formula & case & functional & Si–P(leaving group) Wiberg bond index & IAO charge on the central Si atom [e] & q$_{IAO}$(leaving P) [e] \\
\hline
intermediate in the aqueous oxidation of the Si-P bond of SiH2(OH)-PH2 (a cluster model of phosphorus-doped silicon) by H2O2 with NH3 & 3 further explicit waters, etchant at 1 mol/L, its parts already together, multistep oxidation; at this point: adduct & ωB97M-V/SMD//B3LYP-D4 & 0.88 & 1.00 & -0.23 \\